{"compound": "AlN(0001), with NH2 on three in four of the top Al atoms and NH3 on the rest, carrying the product of Ru(dmbd)(CO)3 → Ru(dmbd)(CO)2* + CO", "system": "H2 adsorbed, in-plane cell area 1.00 nm²", "method": "r2SCAN+rVV10", "remark": "the polar slab has an unscreened field; the precursor's own reaction is doubtful", "change in the cell's dipole moment on adsorption (positive if its positive end points outward) [e Å]": 0.01, "zero-point correction to the adsorption energy [eV]": 0.05}
{"compound": "hydroxylated rutile SnO2(110), with 4.7 terminal OH and 4.7 bridging OH per nm²", "system": "tetrakis(dimethylamido)hafnium adsorbed, 1.29 nm² cell", "method": "r2SCAN+rVV10", "remark": "a lower, reacted state exists; an electron probably moves on adsorption; sensitive to the slab's thickness", "change in the cell's dipole moment on adsorption (positive if its positive end points outward) [e Å]": 1.23, "zero-point correction to the adsorption energy [eV]": 0.06, "harmonic entropy of adsorption (250 °C, 1 bar) [J/(mol K)]": -248}
{"compound": "amorphous SiO2 (4.1 OH per nm²) after chemisorption of cyclopentadienylcobalt dicarbonyl as O-Co(CO)2* at O-H* sites with release of CpH", "system": "H2 adsorbed, in-plane cell area 1.45 nm²", "method": "r2SCAN+rVV10", "remark": "one patch of a glass that a learned potential made; the precursor's own reaction is doubtful; the slab has a lower form", "change in the cell's dipole moment on adsorption (positive if its positive end points outward) [e Å]": -0.12, "zero-point correction to the adsorption energy [eV]": 0.04, "harmonic entropy of adsorption (250 °C, 1 bar) [J/(mol K)]": -54}
{"compound": "a-HfO2 (6.7 OH nm⁻²) with adsorbed Mo(C6H6) formed from Mo(C6H6)2 by release of C6H6", "system": "H2 adsorbed, in-plane cell area 1.19 nm²", "method": "r2SCAN+rVV10", "remark": "one patch of a glass that a learned potential made; the precursor's own reaction is doubtful; the reference surface relaxed to a lower form", "change in the cell's dipole moment on adsorption (positive if its positive end points outward) [e Å]": 0.01, "zero-point correction to the adsorption energy [eV]": 0.06}
{"compound": "clean Ru(0001)", "system": "H2O adsorbed on a full inhibitor layer of benzenethiol (bound by PhSH → C6H5S* + ½ H2; 1.9 per nm²), in-plane cell area 1.57 nm²", "method": "r2SCAN+rVV10", "change in the cell's dipole moment on adsorption (positive if its positive end points outward) [e Å]": 0.10, "change in work function on adsorption [eV]": -0.11, "zero-point correction to the adsorption energy [eV]": 0.05, "harmonic entropy of adsorption (250 °C, 1 bar) [J/(mol K)]": -113}
{"compound": "4H-SiC(0001) surface with each outermost Si atom capped by a single H", "system": "bis(ethylbenzene)molybdenum adsorbed, in-plane cell area 0.98 nm²", "method": "r2SCAN+rVV10", "remark": "crowded by its periodic images; on the hexagonally stacked one of this polytype's two terraces", "change in the cell's dipole moment on adsorption (positive if its positive end points outward) [e Å]": 0.19, "zero-point correction to the adsorption energy [eV]": 0.00, "harmonic entropy of adsorption (250 °C, 1 bar) [J/(mol K)]": -187}
{"compound": "amorphous Si3N4 with 4.3 NH2 and 4.3 NH per 100 Å² of surface", "system": "H2O adsorbed on a full inhibitor layer of butanoic acid (bound by nPrCOOH + NH2* → C4H7O2* + NH3; 4.3 per nm²), in-plane cell area 1.16 nm²", "method": "r2SCAN+rVV10", "remark": "one patch of a glass that a learned potential made; the slab has a lower form", "change in the cell's dipole moment on adsorption (positive if its positive end points outward) [e Å]": -0.02, "zero-point correction to the adsorption energy [eV]": 0.10, "harmonic entropy of adsorption (250 °C, 1 bar) [J/(mol K)]": -142}
{"compound": "Cl-terminated Si(100)-(2×1), one Cl per surface dimer atom", "system": "tricarbonyl(trimethylenemethane)ruthenium adsorbed, in-plane cell area 1.18 nm²", "method": "r2SCAN+rVV10", "change in the cell's dipole moment on adsorption (positive if its positive end points outward) [e Å]": 0.11, "zero-point correction to the adsorption energy [eV]": 0.01, "harmonic entropy of adsorption (250 °C, 1 bar) [J/(mol K)]": -169}
{"compound": "H-terminated Ge(100)-(2×1), one H per surface dimer atom", "system": "tetrakis(dimethylamido)hafnium adsorbed, in-plane cell area 1.28 nm²", "method": "r2SCAN+rVV10", "change in the cell's dipole moment on adsorption (positive if its positive end points outward) [e Å]": 0.17, "zero-point correction to the adsorption energy [eV]": 0.02, "harmonic entropy of adsorption (250 °C, 1 bar) [J/(mol K)]": -213}
{"compound": "clean (100)-oriented TiN surface", "system": "H2 adsorbed on a full inhibitor layer of octylphosphonic acid (bound by OctPO3H2 → PC8H18O3* + ½ H2; 5.0 per nm²), in-plane cell area 1.78 nm²", "method": "r2SCAN+rVV10", "change in the cell's dipole moment on adsorption (positive if its positive end points outward) [e Å]": 0.01, "change in work function on adsorption [eV]": -0.01, "zero-point correction to the adsorption energy [eV]": 0.14, "harmonic entropy of adsorption (250 °C, 1 bar) [J/(mol K)]": -112}
{"compound": "Si0.5Ge0.5(100)-(2×1), with one Cl on each dimer atom", "system": "Si3H8 adsorbed, 1.22 nm² cell", "method": "r2SCAN+rVV10", "remark": "one random arrangement of the alloy", "change in the cell's dipole moment on adsorption (positive if its positive end points outward) [e Å]": -0.05, "zero-point correction to the adsorption energy [eV]": 0.02, "harmonic entropy of adsorption (250 °C, 1 bar) [J/(mol K)]": -153}
{"compound": "Cu2O(100) with 5.6 bridging OH per nm² (a model of copper's native oxide), carrying the product of Ru(C6H6)(chd) → C12H13Ru* + H* (by C-H scission, and then H2O leaves to the gas, taking the surface's OH with it)", "system": "H2 adsorbed, in-plane cell area 1.43 nm²", "method": "r2SCAN+rVV10", "remark": "the precursor's own reaction is doubtful", "change in the cell's dipole moment on adsorption (positive if its positive end points outward) [e Å]": 0.01, "zero-point correction to the adsorption energy [eV]": 0.07, "harmonic entropy of adsorption (250 °C, 1 bar) [J/(mol K)]": -80}
{"compound": "O-MoOCl3* product of O-H* + MoOCl4 → O-MoOCl3* + HCl on hydroxylated monoclinic ZrO2(-111) with 4.5 bridging OH/nm²", "system": "H2 adsorbed, in-plane cell area 1.33 nm²", "method": "r2SCAN+rVV10", "change in the cell's dipole moment on adsorption (positive if its positive end points outward) [e Å]": 0.03, "zero-point correction to the adsorption energy [eV]": 0.10, "harmonic entropy of adsorption (250 °C, 1 bar) [J/(mol K)]": -96}
{"compound": "clean distorted cubic-phase TaN(100)", "system": "HfCl4 adsorbed, in-plane cell area 1.54 nm²", "method": "r2SCAN+rVV10", "remark": "the ideal slab's distortion is peculiar to this cell", "change in the cell's dipole moment on adsorption (positive if its positive end points outward) [e Å]": -0.29, "change in work function on adsorption [eV]": 0.26, "zero-point correction to the adsorption energy [eV]": 0.05}
{"compound": "bare Mo(110)", "system": "H2 adsorbed on a full inhibitor layer of iodoethane (bound by EtI → C2H5* + I*; 2.6 per nm²), 1.54 nm² cell", "method": "r2SCAN+rVV10", "change in the cell's dipole moment on adsorption (positive if its positive end points outward) [e Å]": 0.00, "change in work function on adsorption [eV]": 0.00, "zero-point correction to the adsorption energy [eV]": 0.03, "harmonic entropy of adsorption (250 °C, 1 bar) [J/(mol K)]": -52}
{"compound": "bare Cu(111)", "system": "bis(N,N'-diisopropylacetamidinato)cobalt adsorbed, 1.48 nm² cell", "method": "r2SCAN+rVV10", "remark": "a lower, reacted state exists; the adsorbed molecule has a nearly broken bond", "change in the cell's dipole moment on adsorption (positive if its positive end points outward) [e Å]": 1.20, "change in work function on adsorption [eV]": -1.46, "zero-point correction to the adsorption energy [eV]": 0.01, "harmonic entropy of adsorption (250 °C, 1 bar) [J/(mol K)]": -293}
{"compound": "clean W(110)", "system": "H2 adsorbed on a full inhibitor layer of butyl(dimethylamino)dimethylsilane (bound by SiMe2(nBu)(NMe2) → SiC8H20N* + ½ H2; 2.0 per nm²), in-plane cell area 1.48 nm²", "method": "r2SCAN+rVV10", "change in the cell's dipole moment on adsorption (positive if its positive end points outward) [e Å]": 0.01, "change in work function on adsorption [eV]": -0.02, "zero-point correction to the adsorption energy [eV]": 0.01, "harmonic entropy of adsorption (250 °C, 1 bar) [J/(mol K)]": -41}
{"compound": "amorphous MoO3 with 4.1 OH per nm² (a model of molybdenum's native oxide), carrying the product of O-H* + Mo(NtBu)2(NMe2)2 → O-Mo(NtBu)2(NMe2)* + HNMe2", "system": "H2 adsorbed, in-plane cell area 1.46 nm²", "method": "r2SCAN+rVV10", "remark": "one patch of a glass that a learned potential made", "change in the cell's dipole moment on adsorption (positive if its positive end points outward) [e Å]": 0.01, "zero-point correction to the adsorption energy [eV]": 0.06, "harmonic entropy of adsorption (250 °C, 1 bar) [J/(mol K)]": -77}
{"compound": "amorphous Al2O3 surface bearing 7.2 OH groups per nm²", "system": "H2 adsorbed on a full inhibitor layer of (dimethylamino)dimethyl(octyl)silane (bound by SiMe2(nOct)(NMe2) + H* → SiC10H23* + C2H7N; 2.7 per nm²), in-plane cell area 1.11 nm²", "method": "r2SCAN+rVV10", "remark": "includes a surface proton's move; one patch of a glass that a learned potential made; the slab has a lower form", "change in the cell's dipole moment on adsorption (positive if its positive end points outward) [e Å]": -0.03, "zero-point correction to the adsorption energy [eV]": 0.10, "harmonic entropy of adsorption (250 °C, 1 bar) [J/(mol K)]": -96}
{"compound": "CoSi2(111) terminating in a Si-Co-Si sandwich layer, without adsorbates", "system": "Mo(CO)6 adsorbed, in-plane cell area 1.10 nm²", "method": "r2SCAN+rVV10", "remark": "a lower, reacted state exists; includes a rearrangement of the surface; the adsorbed molecule has a nearly broken bond", "change in the cell's dipole moment on adsorption (positive if its positive end points outward) [e Å]": 0.05, "change in work function on adsorption [eV]": -0.14, "zero-point correction to the adsorption energy [eV]": 0.02, "harmonic entropy of adsorption (250 °C, 1 bar) [J/(mol K)]": -242}
{"compound": "bare TiSi2 (C54) (001)", "system": "H2O adsorbed on a full inhibitor layer of acetylacetone (enol) (bound by Hacac → C5H7O2* + H*; 2.6 per nm²), in-plane cell area 1.57 nm²", "method": "r2SCAN+rVV10", "remark": "includes a rearrangement of the surface; the slab has a lower form", "change in the cell's dipole moment on adsorption (positive if its positive end points outward) [e Å]": -0.01, "change in work function on adsorption [eV]": 0.01, "zero-point correction to the adsorption energy [eV]": 0.08, "harmonic entropy of adsorption (250 °C, 1 bar) [J/(mol K)]": -161}
{"compound": "amorphous Ta2O5 at an OH density of 4.7 nm⁻², with the O-Ru(C5H5)(CO)2* product of RuCpEt(CO)2 + O-H* → O-Ru(C5H5)(CO)2* + C2H6", "system": "H2 adsorbed, in-plane cell area 1.27 nm²", "method": "r2SCAN+rVV10", "remark": "one patch of a glass that a learned potential made; the slab has a lower form", "change in the cell's dipole moment on adsorption (positive if its positive end points outward) [e Å]": -0.01, "zero-point correction to the adsorption energy [eV]": 0.06, "harmonic entropy of adsorption (250 °C, 1 bar) [J/(mol K)]": -77}
{"compound": "wurtzite-type CoO(0001) surface with a bridging OH coverage of 5.7 nm⁻² (model of the native oxide of Co)", "system": "H2O adsorbed on a full inhibitor layer of ethanol (bound by EtOH + OH* → C2H5O* + H2O; 5.7 per nm²), in-plane cell area 1.40 nm²", "method": "r2SCAN+rVV10", "remark": "includes a rearrangement of the surface; the reference surface relaxed to a lower form", "change in the cell's dipole moment on adsorption (positive if its positive end points outward) [e Å]": -0.18, "zero-point correction to the adsorption energy [eV]": 0.13, "harmonic entropy of adsorption (250 °C, 1 bar) [J/(mol K)]": -172}
{"compound": "clean Co(0001)", "system": "(2,4-dimethylpentadienyl)(ethylcyclopentadienyl)ruthenium adsorbed, in-plane cell area 0.84 nm²", "method": "r2SCAN+rVV10", "remark": "a lower, reacted state exists", "change in the cell's dipole moment on adsorption (positive if its positive end points outward) [e Å]": 0.81, "change in work function on adsorption [eV]": -1.74, "zero-point correction to the adsorption energy [eV]": -0.05, "harmonic entropy of adsorption (250 °C, 1 bar) [J/(mol K)]": -185}
{"compound": "amorphous WO3 with 4.1 × 10¹⁴ OH/cm² (model of W native oxide)", "system": "H2 adsorbed on a full inhibitor layer of trimethoxy(propyl)silane (bound by Si(nPr)(OMe)3 + H* → SiC5H13O2* + CH4O; 2.0 per nm²), in-plane cell area 1.46 nm²", "method": "r2SCAN+rVV10", "remark": "one patch of a glass that a learned potential made", "change in the cell's dipole moment on adsorption (positive if its positive end points outward) [e Å]": -0.03, "zero-point correction to the adsorption energy [eV]": 0.05, "harmonic entropy of adsorption (250 °C, 1 bar) [J/(mol K)]": -69}
{"compound": "OH-terminated disordered RuO2 layer on Ru(0001) at 3.8 OH/nm², modelling native ruthenium oxide", "system": "tetrakis(dimethylamido)zirconium adsorbed, in-plane cell area 1.57 nm²", "method": "r2SCAN+rVV10", "remark": "includes a change of the surface's moments; includes a rearrangement of the surface; one patch of a glass that a learned potential made", "change in the cell's dipole moment on adsorption (positive if its positive end points outward) [e Å]": 1.19, "change in work function on adsorption [eV]": -1.37, "zero-point correction to the adsorption energy [eV]": 0.18, "harmonic entropy of adsorption (250 °C, 1 bar) [J/(mol K)]": -287}
{"compound": "clean (110)-oriented NiAl surface", "system": "(cyclopentadienyl)tris(dimethylamido)hafnium adsorbed, in-plane cell area 0.92 nm²", "method": "r2SCAN+rVV10", "remark": "crowded by its periodic images", "change in the cell's dipole moment on adsorption (positive if its positive end points outward) [e Å]": 0.78, "change in work function on adsorption [eV]": -1.54, "zero-point correction to the adsorption energy [eV]": 0.19, "harmonic entropy of adsorption (250 °C, 1 bar) [J/(mol K)]": -295}
{"compound": "amorphous InGaZnO4 surface bearing 6.9 OH groups per nm²", "system": "bis(ethylbenzene)molybdenum adsorbed, in-plane cell area 1.16 nm²", "method": "r2SCAN+rVV10", "remark": "an electron probably moves on adsorption; one patch of a glass that a learned potential made; the slab has a lower form", "change in the cell's dipole moment on adsorption (positive if its positive end points outward) [e Å]": 0.60, "zero-point correction to the adsorption energy [eV]": 0.05, "harmonic entropy of adsorption (250 °C, 1 bar) [J/(mol K)]": -197}